Experimentally, HfO2 (P21/c) has a formation enthalpy of -1113 kJ/mol (monoclinic, 298 K).
Q: What does DFT (PBE) give for m-HfO2?
A: The enthalpy of formation is -3.62 eV atom⁻¹.

Task: estimate the DFT (PBE) result for SnSi5 (space group P-3m1, no. 164).
Answer: electronic density of states near the Fermi level (within about 0.4 eV) 0.091 states/eV per atom